cubic CrCuCs2F6 [Fm-3m] / r2SCAN+U / volume: 15.7 Å³ per atom
LiBiTe2 [P63mc] / r2SCAN+rVV10 / energy of formation: -0.60 eV per atom
CsRb2F6 [P-3m1] / PBE0 / largest atomic moment: 0.49 μB / magnetisation: 0.15 T / lead of parallel spins over the best other order: 0.0 meV per magnetic atom
monoclinic Fe5NiO8 [C2/m] / r2SCAN+U / largest atomic moment: 3.97 μB / lead of parallel spins over the best other order: -197 meV per magnetic atom
rhombohedral CuNaO2 [R-3m] / r2SCAN / calculated least direct gap: 1.14 eV
Ni15Al4Sn [P4/mmm] / r2SCAN / volume: 11.3 Å³ per atom
orthorhombic Li2SiF6 [P21212] / HSE06 / net moment: 0.00 μB per atom
cubic Ga4Pt4Ca3 [I-43m] / r2SCAN / net moment: 0.00 μB per atom